| Formula | Space group | Case | Functional | Remark | Calculated band gap [eV] |
|---|---|---|---|---|---|
| HfTiNbCu | P4mm | on the lattice of HfTiNbAu | HSE | - | 0.0 |
| BePb4S5 | Immm | - | HSE | - | 0.2 |
| NbVN2 | Imm2 | +2.4% uniaxial strain along [001], other dimensions held | WC | - | 0.0 |
| C2HgN2 | I-42d | at 1.5 GPa | HSEsol | - | 5.9 |
| FrBiBr6 | R-3 | - | r²SCAN | - | 0.4 |
| Cu2HOCl | P4mm | - | PBE0 | - | 2.6 |
| TaTiMo4 | P-3m1 | - | HSE | - | 0.0 |
| MoTiSe4 | P-6m2 | - | HSE | doubtful: the gap is so narrow that the bands may be crossed or inverted | 0.1 |
| CaZn2PCl3 | Pm | on the lattice of CaZn2PBr3 | DD-PBE0 | - | 4.0 |
| La3Zn2 | I4/mmm | - | HSE | - | 0.0 |
| Mg4RhPd | P4/mmm | - | WC | - | 0.0 |
| In2GaAl3P6 | P31m | - | r2SCANh | - | 2.3 |
| Ba2TiSnO6 | Fm-3m | at 6 GPa | CAM-B3LYP | - | 8.0 |
| SrZnAsH | P3m1 | - | GW (G₀W₀@HSE06) | - | 2.3 |
| ScHf2N3 | P-3m1 | - | HISS+SOC | - | 0.0 |
| In2Al3GaAs4Sb2 | Cm | - | HSE | - | 0.5 |